Within PBEsol on r²SCAN geometries, diffusion of interstitial gallium in cubic WN (space group Pm-3m) (remark: not checked against measurements) is found to have a migration energy for three-dimensional diffusion of 5.49 eV and a formation energy of the highest transition state for Ga migration, referenced to bulk Ga of 6.79 eV.
Within RPBE//rev-vdW-DF2, *CHCHCCH(O)CH2CH2CC → *CHCHCCH(O)CH2CHCC + *H over Rh(100) (remark: not checked against measurements) is found to have a ΔEr (each adsorbed species calculated separately) of 0.66 eV.
adsorbed HI splitting into H* and I* on the Al/Co-terminated CoAl (110) facet precovered with 3.3 I per nm² (0.91 nm² cell) was studied in harmonic transition-state theory on r²SCAN+rVV10//rev-vdW-DF2 (remark: the same calculation in rev-vdW-DF2 missed its lab check on clean surfaces' barriers; any barrier to entering the layer is left out; the saddle is mainly another motion than the bond's breaking; the slab's lower magnetic state isn't used), where its base-10 logarithm of the reaction probability per incident gas molecule at 300 °C, if not blocked by the layer equals 0.0.
Within DD-r²SCAN, the nitrogen interstitial in m-ZrO2 (net spin 0 μB at charge +3 and 1 μB at charge +2) is found to have a trap level Et − Ev (3+/2+) of 1.38 eV and a trap depth Ec − Et (3+/2+) of 4.63 eV.
Within r²SCAN+rVV10 on rev-vdW-DF2 geometries, an ordered monolayer of the carboxylic acid C12H24O3 (R-COOH → RCOO* + ½ H2, R = 11-hydroxyundecyl) on bare Pt(111) (remark: not checked against measurements; a small difference, which magnifies errors) is found to have an energy change per molecule added on taking the packing density from 3.75 to 4.28 per nm² (negative if energy is released) of -1.9 eV and an energy change per molecule added on taking the packing density from 4.28 to 5.00 per nm² (negative if energy is released) of -1.1 eV.
Within HSE06, a complex of a silicon substitutional on aluminum and a lanthanum substitutional on aluminum in alpha-Al2O3 (charge 0, spin 1/2, about C1 symmetry, nucleus: O with 1 Si at 1.71 Å, 2 Al at 1.83 to 1.93 Å and 1 La at 2.55 Å, 1.71 Å from the atom with the most spin) (remark: this charge is never the stable one) is found to have a ¹⁷O isotropic hyperfine coupling constant of -121 MHz, a ¹⁷O anisotropic HFCC A_aniso (A∥ = A_iso + 2A_aniso) of -12.4 MHz, a local spin population from Voronoi analysis of 0.083 electrons, a l = 0 projected spin population in the atom's PAW sphere of 0.013 electrons and a l = 1 component of the spin population in the atom's PAW sphere of 0.054 electrons.
Within DD-r²SCAN, a complex of a carbon-site vacancy and a nitrogen substitutional on carbon in 4H-SiC (space group P6_3mc) (on the hexagonal site of C and the quasi-cubic site of C, net spin 0 μB at charge +1 and 1 μB at charge 0, in a metastable form at charge 0) (remark: a lower electronic state was found; such values missed their lab check) is found to have a vertical luminescence energy for conduction-band electron capture, initial defect charge +1 of 0.60 eV, a vertical absorption energy for exciting an electron from the defect at charge 0 to the conduction band of 1.94 eV, a vertical photoluminescence energy for hole capture at charge 0 of 1.56 eV and an E_abs for hole photoemission to the valence band from q = +1 (vertical) of 2.90 eV.
the reaction TaF5* + H* → TaF4* + HF* on Al-terminated Al3Ta(110) precovered with 17.2 H per nm² (1.4 nm² cell) was studied in rev-vdW-DF2 (remark: this method missed its lab check on clean surfaces' barriers; the barrier may be too high, as the path starts above the reactants' lowest state; the surface itself rearranges; the layer rearranges into a higher form than its reference, and a lower one may exist; the search may have missed a lower arrangement of the layer; may include a further rebuilding of the surface; only an estimate, as no saddle converged; it binds differently on the clean surface), where its transition-state energy relative to that on the clean surface, both referenced to the gas phase equals 3.08 eV.
Within PBEsol ΔSCF on r²SCAN geometries, a technetium substitutional on gallium in zinc blende GaAs (charge 0, atom: As with 1 Tc at 2.39 Å and 3 Ga at 2.47 Å, 2.4 Å from the defect) (remark: such values missed their lab check; one k-point can split like atoms by about 0.3 eV) is found to have a ΔEB(As 3d) relative to the perfect crystal of -0.13 eV.
an extra Ag atom in amorphous Si2N2O (charge +1, mean over cells' lowest sites) was studied in r²SCAN (remark: a learned potential made the glass; the guest binds to a flaw of the glass in some cells), where its net atomic charge of Ag from Bader analysis equals 0.66 e and its net magnetic moment (spin) equals 0.0 μB.
The band of the umbrella of CH3 bonded to N (3 modes per cell) at the reacting site after the step N-H* + Hf(NEtMe)4 → N-Hf(NEtMe)3* + HNEtMe on 2×1-reconstructed (100) face of silicon with each row consisting of identically oriented NH2–Si–Si–H dimers (1.2 nm² cell) was studied in r²SCAN+rVV10 (remark: the product may have lower forms), where its harmonic vibrational frequency of the band's lowest mode equals 1428 cm^-1 and its upper end of the band's harmonic frequency range equals 1436 cm^-1.
a bilayer of GaSe-type GaInS2 (S-Ga-In-S from the bottom) on HfSe2 sliding from AbC AccA to AbC BaaB stacking (sites lettered from the bottom, anions in capitals, strained to a common lattice) was studied in HSE06-D3(BJ) on r²SCAN+rVV10 geometries (remark: not checked against measurements), where its change in the potential step ΔV = V(vacuum above) − V(vacuum below) equals -40.0 mV and its out-of-plane 2D switchable polarisation (magnitude of ΔPz/2) equals 0.177 pC/m.
Within HSE06 on r²SCAN geometries, Mg interstitial in a-Si4O5N2 (charge 0, mean over cells) (remark: not checked against measurements; a learned potential made the glass; a lower path may be missing) is found to have a migration barrier over 10 Å from the lowest-energy site of 2.61 eV.
Within G0W0@ωB97X-D3(BJ)//ωB97X-D3(BJ), gaseous MoOCl(NEt2) (name: chloro(diethylamido)oxomolybdenum) (remark: not checked against measurements; a ground state's spin is unsure) is found to have a binding energy of occupied level 31, counted from the highest, with levels of like energy grouped of 28.0 eV.
Within r²SCAN, a Zn atom (bonded to 5 O; 2.56 Å from the defect) at interstitial H (charge +1; as a hydroxyl; nearest metals Zn at 2.3 Å, Zn at 2.3 Å, Zn at 2.6 Å, In at 2.6 Å and In at 2.8 Å) in amorphous oxide of In and Zn in the atomic ratio 1:1 (remark: such values missed their lab check; a learned potential made the glass) is found to have a nuclear quadrupole coupling constant C_Q of ⁶⁷Zn of 23.4 MHz and a ηQ of 0.52.
wurtzite GaN co-doped with Zn (8.33% of cation sites) and Hf (8.33% of cation sites) ((0001) film at +2% biaxial strain, one quasi-random Ga40Zn4Hf4N48 cell, single domain) was studied in r²SCAN (remark: not checked against measurements), where its C11 equals 298 GPa, its C12 equals 108 GPa, its C13 equals 96 GPa, its C33 equals 297 GPa and its C44 equals 91 GPa.